{"compound": "Sr6Mg7H26", "space_group": "C2/m", "method": "r2SCAN", "atomic volume [Å³/atom]": 11.8}
{"compound": "IrSnSb", "space_group": "#216", "method": "r2SCAN", "atomic volume [Å³/atom]": 21.9}